Simulation summary

Q: What does harmonic transition-state theory on rev-vdW-DF2 give for the reaction Mo((CH3)3CN)(NH2)* → Mo(NH2)* + (CH3)3CN* on Mo/N-terminated β-Mo2N(001) (remark: this method missed its lab check on barriers)?
A: The log10 of the backward rate constant in s⁻¹ (300 °C, per site at unit coverages) is 7.5.

Task: estimate the rev-vdW-DF2//r2SCAN+rVV10 result for the reaction O-[C4H12NSi]* + Ru(EtCp)(dmpd) → O-Ru(EtCp)* + [C4H12NSi]dmpd (Ru(EtCp)(dmpd) = (2,4-dimethylpentadienyl)(ethylcyclopentadienyl)ruthenium) at a full inhibitor layer of bis(dimethylamino)dimethylsilane (bound by SiMe2(NMe2)2 + H* → SiC4H12N* + C2H7N; 0.7 per nm²) on methyl-functionalized amorphous SiO2 (model of SiOCH) with 2.8 Si-CH3/nm² and 1.4 OH/nm² (simulation cell cross-section 1.45 nm²) (remark: not checked against measurements; a higher saddle may lie on the way; one patch of a glass that a learned potential made; the slab may have a lower form).
Answer: transition-state energy (relative to the separated reactants) 2.61 eV and activation barrier (from the adsorbed state) 3.27 eV

Q: What does PBEsol (partly with r2SCAN force constants) + T-matrix and Boltzmann transport give for Pb_Si in zinc blende GeSi (ordered model, charge q = 0, n_def = 1×10²⁰ cm⁻³) (remark: the same calculation in r2SCAN missed its lab check; the real, disordered material conducts heat much less well)?
A: The lattice thermal conductivity at 300 K (free paths limited by boundaries to 20 nm) is 7.61 W/(m K), the lattice thermal conductivity at 300 K (free paths limited by boundaries to 100 nm) is 15.4 W/(m K) and the lattice thermal conductivity at 300 K (free paths limited by boundaries to 1000 nm) is 24.2 W/(m K).

Q: What does HSE06 on r2SCAN+rVV10 geometries give for polar orthorhombic (Pca21) ZrO2 with Sr on 3.12% of the cation sites and compensating vacancies on 1.56% of the O sites (clamped to the polar phase's (001) plane at -3% biaxial strain, in its own lowest orientation, one quasi-random Zr31SrO63 cell) (remark: not checked against measurements)?
A: The calculated band gap (counting any defect levels) is 5.19 eV.

Q: What does HISS give for a Si dangling bond (backed by three Si, a centre of the Pb family) with added F near the interface of SiO2/Si0.75Ge0.25(110) interface with the Si0.75Ge0.25 strained to Si (within Si0.75Ge0.25, 1.0 Å from interface no. 1) (remark: one site in one model; the site was built around H, so may be tight; a lower structure may be missing; not checked against measurements)?
A: The binding energy (positive if bound) relative to a free F atom (charge 0 before and after) is 5.72 eV, the binding energy (positive if bound) relative to a free F atom (Fermi level at the VBM of Si0.75Ge0.25) is 5.72 eV, the binding energy (positive if bound) relative to a free F atom (Fermi level at mid-gap of Si0.75Ge0.25) is 5.72 eV and the binding energy (positive if bound) relative to a free F atom (Fermi level at the CBM of Si0.75Ge0.25) is 5.53 eV.

Task: estimate the r2SCAN on r2SCAN+rVV10 geometries result for the reaction Si-Si + NH3 → Si-NH2 + H-Si of one molecule with one Si-Si bond in non-crystalline SiOₓ of composition x = 1.5 (Si44O66 cell) (at one 2.34 Å bond picked as typical, with the attacked Si bonded to 2 O and 2 Si, and the leaving Si to 4 Si at angles of 96°, 97° and 104° to the bond) (remark: barely checked against measurements; the glass is a bond-switching model; other bonds change too; probably about 0.2 eV too low, to judge by coupled cluster on molecules; the highest of 2 saddles; includes the molecule's move from another atom, where it may react more easily).
Answer: activation barrier (from the molecule's lowest state beside the bond) 3.24 eV

Task: estimate the r2SCAN ΔSCF on r2SCAN+rVV10 geometries result for an As atom (bonded to 2 H and C) of gaseous (tert-butyl)arsine (AsH2(tBu)) (isolated-molecule calculation) (remark: its lab check passed, but lacked some of these elements).
Answer: core-level As 3d5/2 binding-energy shift (relative to As bonded to 3 H in gaseous AsH3) -1.02 eV, initial-state part of the As 3d5/2 shift (relative to As bonded to 3 H in gaseous AsH3) -0.38 eV and final-state (screening) part of the As 3d5/2 shift (relative to As bonded to 3 H in gaseous AsH3) -0.64 eV

Q: What does DFT (r2SCAN) give for sigma-5 (210)[001] symmetric tilt grain boundary in fcc Ag with Ni impurity (Γ = 1/0.75 atoms/nm²) (remark: not checked against measurements)?
A: The free-surface segregation energy from a substitutional site in bulk Ag (negative if bound) (solute at its most stable site on either fracture surface) is -0.09 eV.

Task: estimate the DFT (PBEsol) result for polar orthorhombic (Pca21) HfO2 with Te on 6.25% of the cation sites (stress-free, one Hf30Te2O64 SQS, monodomain, 1 = long axis, 3 = polarization direction with fluorite as the nonpolar reference) (remark: not checked against measurements).
Answer: elastic constant C11 372 GPa, elastic constant C22 379 GPa, elastic constant C33 373 GPa, elastic constant C23 128 GPa, elastic constant C13 117 GPa and elastic constant C12 150 GPa

Q: What does PBEsol ΔSCF on r2SCAN+rVV10 geometries give for a Cl atom (bonded to Ta, and to In of the surface) of intact adsorbed TaCl5 on OH-terminated amorphous InGaZnO4 (6.9 OH nm⁻²) (coverage = 0.86/nm2) (remark: its lab check passed, but had no case like this; one small patch, and a learned potential made the glass; the surface is metastable, as it has a lower form; at best metastable, as a reacted form is lower; a bond of the surface opens)?
A: The core-level Cl 2p3/2 binding energy (from the vacuum level of the adsorbate-free surface, calibrated to one measured line) is 203.68 eV.

Q: What does DFT (LDA) give for Pca2₁ Hf0.5Zr0.5O2 with 6.25% Ga on cation sites, compensated by vacancies on 1.56% of O sites (Hf15Zr15Ga2O63 SQS (one configuration), (111) film, in-plane strain +2% biaxial, single domain, long axis labelled 1, polarization axis labelled 3 with its sense taken from the fluorite parent) (remark: not checked against measurements; functionals disagree widely)?
A: The piezoelectric constant d33,f of a clamped film (along its normal) is 0.11 pm/V.

Task: estimate the DD-PBE0 result for N on O's site in amorphous In-Ga oxide (In:Ga = 1:2) (at an O site originally bonded to Ga at 1.84 Å, Ga at 1.88 Å, In at 2.17 Å) (remark: a learned potential made the glass; not checked against measurements, and a related check on crystals missed; one site in one model).
Answer: reaction energy of filling the O vacancy (negative if favourable) (from ½N2, charge 0 when empty and -1 when filled, Fermi level at the conduction band minimum) -0.90 eV and reaction energy of filling the O vacancy (negative if favourable) (from ½N2, charge +2 when empty and -1 when filled, Fermi level at the conduction band minimum) -0.36 eV

Task: estimate the r2SCAN on r2SCAN+rVV10 geometries result for a Ru atom (bonded to 7 C, and to Mo of the surface) of intact adsorbed tricarbonyl(1,3-cyclohexadiene)ruthenium on pristine molybdenum (110) substrate (coverage = 0.89/nm2).
Answer: Bader charge of Ru (ground state) 0.60 e, Bader charge of Ru (with the core hole, counting its charge) 0.21 e and adsorbate's gain of Bader electrons with the core hole (which overstates the charge transfer) 0.94

Q: What does harmonic transition-state theory on r2SCAN+rVV10//rev-vdW-DF2 give for the reaction Ru(EtCp)(dmpd)* → Ru(CH3C(CH)CHC(CH2)CH3)(EtCp)* + H* on Ru(0001) precovered with 5.0 O per nm² (1.59 nm² cell, dmpd: 2,4-dimethylpentadienyl) (remark: the same calculation in rev-vdW-DF2 missed its lab check on clean surfaces' barriers; any barrier to entering the layer is left out; may be too fast, as any rise to the separated fragments isn't counted)?
A: The log10 of the reaction probability per collision from the gas (300 °C, if the layer doesn't block it) is 0.0.

Task: estimate the hybrid DFT (HSE06) result for an adatom of Ni on free-standing monolayer 2H-WSe2 (remark: such values missed their lab check).
Answer: transition level above valence band (+1/0) 0.66 eV, transition level below conduction band (+1/0) 1.42 eV and transition level relative to the vacuum level (+1/0) -4.82 eV

Q: What does harmonic transition-state theory on RPBE//rev-vdW-DF2 give for the reaction SiCl* + H* → HCl* + Si* on Ru/Si-terminated CsCl-type RuSi(110)?
A: The log10 of the forward rate constant in s⁻¹ (200 °C, per site at unit coverages) is -4.2, the log10 of the forward rate constant in s⁻¹ (300 °C, per site at unit coverages) is -1.2, the log10 of the forward rate constant in s⁻¹ (400 °C, per site at unit coverages) is 0.9 and the log10 of the backward rate constant in s⁻¹ (300 °C, per site at unit coverages) is 12.0.

Q: What does DFT (r2SCAN) give for slip by 1/3[-12-10] on (10-10) in Be (P63/mmc)?
A: The slip vector length is 2.262 Å.

Q: What does scalar-relativistic PBE0 give for the He + Na system (two neutral atoms in free space) (lowest electronic state found, head-on collision, vs. center-of-mass energy) (remark: not checked against measurements)?
A: The distance of closest approach (at 1 eV) is 1.577 Å, the distance of closest approach (at 3 eV) is 1.288 Å, the distance of closest approach (at 10 eV) is 1.006 Å, the distance of closest approach (at 30 eV) is 0.753 Å, the distance of closest approach (at 100 eV) is 0.453 Å and the distance of closest approach (at 300 eV) is 0.2723 Å.

Q: What does CCSD(T)//ωB97X-D3(BJ) give for the electron-induced dipolar dissociation of gaseous MoBr3 into Br⁻ and MoBr2⁺ (remark: not checked against measurements)?
A: The thermochemical threshold energy at 0 K is 8.44 eV.

Task: estimate the hybrid DFT (HSE06) result for Si on Al's site next to Si on Al's site in wurtzite AlN (P63mc) (in its lowest form at each charge) (remark: the pair may not be bound; not checked against measurements).
Answer: transition level above the valence band top at a hydrostatic volume change of -1.5% (+2/0) 4.895 eV, transition level above the valence band top at a hydrostatic volume change of +1.5% (+2/0) 4.760 eV, transition level above the valence band top at -2% biaxial strain in the (001) plane (+2/0) 5.074 eV, transition level above the valence band top at +2% biaxial strain in the (001) plane (+2/0) 4.541 eV, transition level above the valence band top at -1% strain under uniaxial stress along [100] in the most favourable orientation (+2/0) 4.855 eV and transition level above the valence band top at +1% strain under uniaxial stress along [100] in the most favourable orientation (+2/0) 4.765 eV

Task: estimate the RPBE on r2SCAN+rVV10 geometries result for a single V adatom on substrate-free graphene with a Stone-Wales defect (remark: not checked against measurements; assumes that the spin changes freely).
Answer: barrier to pass through the sheet from where it lands 2.70 eV

Task: estimate the rev-vdW-DF2 result for the band of the bend of OH bonded to two In (3 modes per cell) on hydroxylated (111) facet of bixbyite-structured In2O3 with 3.4 bridged OH groups/nm² (supercell cross-section 1.8 nm²) (remark: such values missed their lab check in r2SCAN+rVV10).
Answer: harmonic wavenumber (intensity-weighted mean) 742 cm-1

Q: What does rev-vdW-DF2 give for a heterobilayer with MoSe2 on top of polar CuBiP2Se6 (2×2/1×1 stacking, polar layer strained to match, polarization pointing toward MoSe2 on its Cu side) (remark: not checked against measurements)?
A: The valence band maximum relative to the vacuum above is -5.539 eV and the conduction band minimum relative to the vacuum above is -4.390 eV.

Q: What does transition-state theory on r2SCAN+rVV10 give for the reaction Mg(C5H5)2(g) + H* → MgC5H5* + C5H6(g) (exchange with a surface group; the molecule's C atom bonds to the surface group's H atom, and the rest of the molecule stays on the surface) at a surface Ga atom on H-passivated In0.25Ga0.75N(0001) (75% H coverage of the top-layer atoms, lateral cell area 1.11 nm²) (remark: not checked against measurements; one random arrangement of the alloy; the products lie above the transition state)?
A: The log10 of the rate constant of crossing the barrier in s⁻¹ (from an intermediate, 700 °C) is 7.1, the log10 of the rate constant of crossing the barrier in s⁻¹ (from an intermediate, 900 °C) is 8.1 and the log10 of the rate constant of crossing the barrier in s⁻¹ (from an intermediate, 1100 °C) is 8.9.